At the a collision-limit estimate on CCSD(T)//PBE0-D3(BJ) level, the gas-phase reaction HfCpMe3 → HfCpMe2 + Me (remark: not checked against measurements) shows a log10 of an upper bound on the high-pressure rate constant in s⁻¹ (200 °C) of -16.6, a log10 of an upper bound on the high-pressure rate constant in s⁻¹ (300 °C) of -10.4 and a log10 of an upper bound on the high-pressure rate constant in s⁻¹ (400 °C) of -6.1.

According to r²SCAN ΔSCF on r²SCAN+rVV10 geometries, a Si atom (bonded to N and 3 C; one of 2 alike) of intact adsorbed SiMe3(NHSiMe3) on bare amorphous InGaZnO4 (coverage 0.86 per nm²) (remark: its lab check passed, but had no case like this; one small patch, and a learned potential made the glass; a bond of the surface opens) has a core-level Si 2p3/2 binding energy (from the vacuum level of the adsorbate-free surface, calibrated to one measured line) of 106.69 eV.

At the DFT-HSE06 level, the point defect V(Si) in 3C-SiC (polytype: 3C, defect charge: -1, total spin: 3/2, approx. defect point group: Td) (remark: such values missed their lab check; not corrected for spin contamination; values under 150 MHz may be the supercell's) shows a zero-field splitting D (spin-spin part only) of 0.00 MHz and a size of the zero-field splitting E (spin-spin part only) of 0.00 MHz.

According to PBE0-D3(BJ)//ωB97X-D3(BJ), the gas-phase dissociation SnMeI3 → SnMeI2 + I (remark: not checked against measurements) has a bond dissociation energy at 0 K of 2.54 eV.

According to rev-vdW-DF2, CH3NH(ads) → CH2NH(ads) + H(ads) on Al-terminated γ-TiAl(110) (remark: this method missed its lab check) has an activation barrier from the adsorbed reactant of 1.40 eV.

At the B3LYP-D4/C-PCM level, Int2 (Ga(OH)2(H2O)-PH2 + HF, Ga–P cleavage, GaP cluster model, aq.) (no further explicit waters, etchant at 1 mol/L, a path on which the metal first binds the new group; at this point: with the bond whole and a new group other than water on the metal) shows a Ga-P distance (bond to the leaving group) of 2.421 Å, a Ga-F distance (new bond) of 1.831 Å and an angle between the new bond and the bond to the leaving group of 101 degrees.

According to optB88-vdW//r²SCAN+rVV10, acetic acid adsorbed on amorphous TiO2 film surface with an areal OH density of 4.1/nm² (simulation cell cross-section 1.46 nm²) (remark: not checked against measurements; one patch of a glass that a learned potential made) has a molecular adsorption energy (negative if bound) of -1.28 eV.

At the r²SCAN+rVV10 level, the etch step F(g) → F (on its neighbour Si), with the surface's Si-Si parted (the first reaction of F• near the Si-Si back bond of (*Si)2SiF2; once the site has reacted with 1 F2) on silicon (100)-(2×1) with a single fluorine on each dimer atom (1.18 nm^2 surface supercell) (remark: not checked against measurements) shows a reaction energy (from the separated reactants to the product) of -3.17 eV.

At the r²SCAN+rVV10 level, B2 RuAl [Pm-3m] shows a change in relaxed volume from rev-vdW-DF2's of -1.6 %.

According to PBE0-D3(BJ)/SMD//B3LYP-D4, the aqueous cleavage of the Si-O bond of Si(OSi(OH)3)2F-OSi(OH)3 (a cluster model of SiO2) by acid hydrolysis with H3O⁺ (extra explicit waters: 3, etchant: 1 M, mechanism: associative) (remark: this method missed its lab check; probably too high, as the hydronium must stay beside the bond) has a Gibbs energy barrier at 25 °C (largest rise from the reactants or any minimum reached first) of 91.6 kJ/mol and a log10 of the Eyring rate per bond in s⁻¹ (25 °C, 1 mol/L of etchant) of -3.3.

At the TASK level, vacant O site near the boundary between non-crystalline SiO2 and non-crystalline InGaZnO4 (model 2) (1.8 Å deep in the a-SiO2 layer measured from interface 2, bonded to 1 In and 1 Si) (remark: one site in one model; not converged with the cell's size; the same calculation in HSE06 missed its lab check) shows an effective correlation energy U (charge +1) of -1.18 eV.

At the r²SCAN+rVV10 level, perovskite SrTiO3 with 1 La for Sr and 1 Li for Sr in 8 formula units (lowest arrangement found, stress-free, space group Amm2, pseudocubic axes a ≤ b ≤ c) (remark: this method missed its lab check; the cell is polar, so this may be a frozen ferroelectric's response; omits the quantum motion that keeps real SrTiO3 non-polar) shows a soft-mode frequency along a of 91 cm-1, a soft-mode frequency along b of 146 cm-1, a soft-mode frequency along c of 146 cm-1, a soft-mode share of the ionic permittivity along a of 0.14, a soft-mode share of the ionic permittivity along b of 0.21 and a soft-mode share of the ionic permittivity along c of 0.21.

According to transition-state theory on HSE06-D3(BJ)//r²SCAN+rVV10, tricarbonyl(trimethylenemethane)ruthenium adsorbed on a full inhibitor layer of butylphosphonic acid (bound by BuPO3H2 + OH* → PC4H10O3* + H2O; 0.7 per nm²) on methylated a-SiO2 representing SiOCH, with surface densities of 2.8 nm⁻² for Si-CH3 and 1.4 nm⁻² for OH (1.45 nm² supercell, gas pressure 10 Pa) (remark: not checked against measurements; one patch of a glass that a learned potential made; the slab may have a lower form; with estimated vibrations) has a log10 of the equilibrium fractional coverage by the intact molecule, ignoring reactions (250 °C) of -8.1.

According to rev-vdW-DF2, the H-transfer step from adsorbed CH3C(O)CHC(CH2)O to the Ru(10-11) surface, CH3C(O)CHC(CH2)O* → CH2C(O)CHC(CH2)O* + H* (remark: this method missed its lab check) has an activation barrier from the adsorbed reactant of 0.26 eV.

According to RPBE//rev-vdW-DF2, CH3NHCH* on Ni(111) (remark: the same calculation in rev-vdW-DF2 missed its lab check) has a formation energy (against CH4(g), NH3(g) and H2(g)) of 3.01 eV.

At the DFT-r2SCAN level, the point defect Mn(Hf) in HfSiO4 [No. 141] (energetically preferred configuration in each charge state) (remark: not checked against measurements) shows a relaxation volume (charge -1, Fermi level at the valence band top) of -3.3 Å³ and a relaxation volume (charge -1, Fermi level at the conduction band bottom) of -7.3 Å³.

According to r²SCAN-D4/SMD//B3LYP-D4, the aqueous cleavage of the Si-O bond of Si(CH3)2(OH)-OSiH3 (a cluster model of a low-k organosilicate) by HF2⁻ (3 further explicit waters, etchant at 1 mol/L, associative path) (remark: this method missed its lab check) has a Gibbs energy barrier at 25 °C (largest rise from the reactants or any minimum reached first) of 67.4 kJ/mol and a log10 of the Eyring rate per bond in s⁻¹ (25 °C, 1 mol/L of etchant) of 1.0.

According to r²SCAN+rVV10//rev-vdW-DF2, H atom transfer from adsorbed TaH2 to the Si-terminated TaSi2(10-12) surface, leaving TaH* (remark: the same calculation in rev-vdW-DF2 missed its lab check; the surface itself rearranges) has an activation barrier from the adsorbed reactant of 0.62 eV.

According to rev-vdW-DF2, cyclo[CH(SiH3)CHCHCHCH]* on Si-terminated tetragonal MoSi2(112) has a zero-point energy change on adsorption of 0.03 eV, a net Bader charge on the adsorbate of -1.05 e, a work function change on adsorption (one adsorbate per 1.24 nm²) of -0.20 eV and a highest harmonic wavenumber of the adsorbate of 3109 cm-1.

At the rev-vdW-DF2//r²SCAN+rVV10 level, the reaction Mo(cht)(CO)3 → Mo(cht)(CO)2* + CO* (Mo(cht)(CO)3 = tricarbonyl(cycloheptatriene)molybdenum) at a full inhibitor layer of butylphosphonic acid (bound by BuPO3H2 → PC4H10O3* + ½ H2; 5.6 per nm²), less one molecule per cell, on TiN(100) (clean surface) (simulation cell cross-section 1.78 nm²) (remark: not checked against measurements; a surface atom is drawn up, over an unknown barrier; from a constrained structure, not a true saddle; its electronic state is in doubt) shows an activation barrier (from the adsorbed state) of 8.85 eV.

According to r²SCAN+rVV10, wurtzite Ga0.75Sc0.25N with Lu on 4.17% of the cation sites (stress-free, one quasi-random Ga34Sc12Lu2N48 cell) (remark: not checked against measurements) has a lattice constant a of 3.291 Å and a lattice constant c of 5.199 Å.

According to ωB97M-V//ωB97X-D3(BJ), gaseous NbOBr3 (name: tribromooxoniobium) has a change in the cation's energy on relaxing from the neutral's geometry of -0.40 eV and a change in the anion's energy on relaxing from the neutral's geometry of -0.51 eV.

According to B3LYP-D4/C-PCM with no outer waters, the C6H4N3⁻ anion in water (singlet; ligand, in any protonation state: benzotriazole) has a highest harmonic wavenumber of 3192 cm-1.

At the rev-vdW-DF2 level, the elementary step RhCl(CO)2* → Rh(CO)2* + Cl* on Cl-covered Rh(111) with 3.0 preadsorbed Cl atoms per nm² (cell cross-section 1.01 nm^2) (remark: this method missed its lab check on clean surfaces' barriers) shows an activation barrier from the adsorbed reactant of 0.45 eV, an energy of the transition state relative to the gas-phase reactant of -3.00 eV and an energy of the transition state less that on the clean surface, both relative to the gas of 0.34 eV.

At the rev-vdW-DF2//r²SCAN+rVV10 level, the reaction SiMe2(nOct)(NMe2) → SiMe2(nOct)* + NMe2* (SiMe2(nOct)(NMe2) = (dimethylamino)dimethyl(octyl)silane) on amorphous Al2O3 film surface with an areal OH density of 7.2/nm² (simulation cell cross-section 2.22 nm²) (remark: r2SCAN+rVV10 missed its lab check on barriers; a lower path may exist; crowded by its periodic images; one patch of a glass that a learned potential made; the slab has a lower form) shows an activation barrier (from the adsorbed state) of 1.99 eV.

According to PBE0-D3(BJ), gaseous GaCl3(AsH3) has a Ga-Cl distance (centre to ligand) of 2.141 Å, a Ga-As distance (centre to ligand) of 2.589 Å, an intrinsic atomic orbital charge on the central Ga of 0.67 e and a Bader charge on the central Ga of 1.57 e.

According to DFT-HSE06, klockmannite CuSe (at the r2SCAN equilibrium geometry) has a mean Fermi velocity of 6.39 ×10⁵ m/s.

At the r²SCAN+rVV10//rev-vdW-DF2 level, SiOCH(CH2N(CH3)2)(CH3) on Si-terminated NiSi2(111) (remark: the same calculation in rev-vdW-DF2 missed its lab check) shows a formation energy (against CH4(g), NH3(g), H2O(g), SiH4(g) and H2(g)) of 3.62 eV.

At the RPBE//rev-vdW-DF2 level, the reaction cyclo[CH(SiCl)CHCHCHCH]* → (Cp)* + SiCl* on Ni/Si-terminated NiSi(010) (axes b < a < c) (remark: not checked against measurements) shows a reaction energy (each species adsorbed separately) of -0.43 eV.

At the LAK on r²SCAN geometries level, Cl-doped SnO2 (P42/mnm, 3.12% of O sites substituted, 1.7×10²¹ cm⁻³) (neutral dopant superlattice, r2SCAN cell parameters of the undoped host, mm2 (C2v) symmetry at the dopant, SOC excluded) (remark: the same calculation in HSE06 missed its lab check; another form is close in energy, and other methods may prefer it) shows a Fermi level above the valence band edge of 3.699 eV, a rise of the absorption edge of 1.747 eV, an optical effective mass of the electrons of 0.470 m_e and a unscreened plasma energy of 2.25 eV.

According to r²SCAN on r²SCAN+rVV10 geometries, a Pca2_1 Hf0.5Zr0.5O2 (001) slab in vacuum (4 cation layers) (2 H2O adsorbed per side and 1 H⁺ moved to the negative side from the positive side for every 26 Å², alternately stacked Hf and Zr planes, polar direction parallel to c) (remark: not checked against measurements) has a surface energy (mean of both faces, relative to the crystal and free H2O at 0 K) of -0.23 J/m², an energy relative to the bulk monoclinic (P21/c) phase and free H2O at 0 K of -40.7 meV per cation and an energy of the crystal that it was cut from relative to the bulk monoclinic (P21/c) phase of 55.3 meV per cation.

According to DD-PBE0, V_O in amorphous In-Ga-Zn-O (In:Ga:Zn = 1:4:1 at. ratio) (EF − E_CBM = 0, Δμ = 0 with respect to ½O2) (remark: a learned potential made the glass; not checked against measurements) has a standard deviation over samples of the lowest formation energy plus long-range migration barrier (charge +2) of 0.32 eV.